Computed values

Crystal & Space group & System & Method & Result \\
\hline
rhombohedral TiTa5C3 & R3 & - & HSE06 hybrid DFT & electronic density of states near the Fermi level (within about 0.4 eV) 0.298 states/eV per atom \\
monoclinic RhAgTe4 & P2/m & Va_Te^{0} center (3-fold site), supercell of 24 atoms & DFT (PBEsol) & electronic density of states near the Fermi level (within about 0.4 eV) 0.457 states/eV per atom \\
monoclinic Sn3GeSi10 & Cm & H_i^{0} center, supercell of 42 atoms & HSE06 hybrid DFT & electronic density of states near the Fermi level (within about 0.4 eV) 0.052 states/eV per atom \\
tetragonal ScV4Al8 & I4/mmm & Ga_Al center (10-fold site), substituted fraction x = 1/16 & DFT-LDA & electronic density of states near the Fermi level (within about 0.4 eV) 0.710 states/eV per atom \\
YSi3 & I4/mmm & Mo substituting for Y (site 2 of 2), 6.25% Mo & optB88-vdW & electronic density of states near the Fermi level (within about 0.4 eV) 0.367 states/eV per atom \\
rhombohedral Ga3Al2P3Sb2 & R3m & Ge_Al center (next to 4 P), with 25% germanium & r2SCAN meta-GGA & electronic density of states near the Fermi level (within about 0.4 eV) 0.080 states/eV per atom \\
hexagonal Zr3Ti2Pt3 & P63/mcm & Ti_i^{0} center, supercell of 32 atoms & v2-sregTM & electronic density of states near the Fermi level (within about 0.4 eV) 1.067 states/eV per atom \\
monoclinic Au4Ag2Sn3 & C2/m & - & DFT-LDA & electronic density of states near the Fermi level (within about 0.4 eV) 0.321 states/eV per atom \\
rhombohedral YScSb2 & R-3m & - & MS1 & electronic density of states near the Fermi level (within about 0.4 eV) 0.156 states/eV per atom \\
tetragonal Hf3Te2 & I4/mmm & Al_Hf center (10-fold site), with 16.7% aluminum & TASK & electronic density of states near the Fermi level (within about 0.4 eV) 0.442 states/eV per atom \\
tetragonal MgFeO2 & P4/mmm & - & PBEsol+SOC & electronic density of states near the Fermi level (within about 0.4 eV) 0.581 states/eV per atom; largest local spin magnetic moment μ_spin 3.569 Bohr magnetons; magnitude of the largest atomic orbital magnetic moment 0.078 Bohr magnetons \\
CaNbO3 & R3c & Na substituting for Ca, 1 in 6 & r2SCAN+rVV10 & electronic density of states near the Fermi level (within about 0.4 eV) 0.286 states/eV per atom \\
tetragonal Hf2Ge & I4/mcm & - & PBEsol+SOC & electronic density of states near the Fermi level (within about 0.4 eV) 0.451 states/eV per atom \\
rhombohedral ordered Cd0.4Zn0.6O & R-3m & Mg_Zn center (site 1 of 2), substituted fraction x = 1/12 & DFT (PBEsol) & electronic density of states near the Fermi level (within about 0.4 eV) 0.158 states/eV per atom \\
NiAs-type SnCu & P63/mmc & As substituting for Cu, 25% As & DFT (PBEsol) & electronic density of states near the Fermi level (within about 0.4 eV) 0.403 states/eV per atom \\
orthorhombic Nb2CoPtGe2 & Pmc21 & - & r2SCAN meta-GGA & electronic density of states near the Fermi level (within about 0.4 eV) 0.566 states/eV per atom; NbCoGe–NbPtGe mixing energy (Pnma endmembers as reference) -1.445 meV atom⁻¹ \\
HfRhNiZn & I-4m2 & Mo substituting for Hf, 1 in 8 & rVV10 & electronic density of states near the Fermi level (within about 0.4 eV) 0.452 states/eV per atom \\
tetragonal Ti2MnPt2CuAl2 & P-4m2 & Ge_Al center, substituted fraction x = 1/8 & DFT (PBEsol) & electronic density of states near the Fermi level (within about 0.4 eV) 0.644 states/eV per atom \\
tetragonal Y3TaPt12 & P4/mmm & Pt_Y^{0} center (site 2 of 2), supercell of 32 atoms & HISS & electronic density of states near the Fermi level (within about 0.4 eV) 0.456 states/eV per atom \\
tetragonal Ba2AuGa3Ge4 & P-4m2 & Va_Ga^{0} center (5-fold site), supercell of 40 atoms & DFT (PBEsol) & electronic density of states near the Fermi level (within about 0.4 eV) 0.352 states/eV per atom \\
orthorhombic CoCuAgAl2 & Cmcm & - & r2SCAN meta-GGA & electronic density of states near the Fermi level (within about 0.4 eV) 0.439 states/eV per atom; spin polarisation near the Fermi level -25.41 %; largest local spin magnetic moment μ_spin 2.026 Bohr magnetons; CoCu2Al2–CoAg2Al2 mixing energy (I4/mmm endmembers as reference) 37.48 meV atom⁻¹ \\
orthorhombic Ba5Pd2Bi & Fmmm & Pd_i^{0} center, supercell of 32 atoms & r2SCAN meta-GGA & electronic density of states near the Fermi level (within about 0.4 eV) 0.746 states/eV per atom \\
trigonal HfPt3Se5Te3 & P3m1 & S_Te center (site 2 of 3), substituted fraction x = 1/9 & HSE06+D3(BJ) & electronic density of states near the Fermi level (within about 0.4 eV) 0.190 states/eV per atom \\
PbFCl-type europium oxychloride & - & - & optPBE-vdW & electronic density of states near the Fermi level (within about 0.4 eV) 1.684 states/eV per atom; spin polarisation near the Fermi level 99.99 %; largest local spin magnetic moment μ_spin 6.061 Bohr magnetons \\